LAK on r²SCAN geometries predicts that an O atom (bonded to 2 In, 1 Ga and 1 Zn; 2.94 Å from the defect) at an O vacancy (charge 0; the missing O was bonded to 2 In and 1 Zn; nearest metals In at 1.8 Å, Zn at 2.2 Å, In at 2.5 Å, Ga at 3.3 Å and In at 3.6 Å) in amorphous InGaZnO4 of low density (4.75 g/cm³) (remark: such values missed their lab check; a learned potential made the glass; includes a lasting rearrangement of the glass) has a ¹⁷O QCC (C_Q) of 2.82 MHz.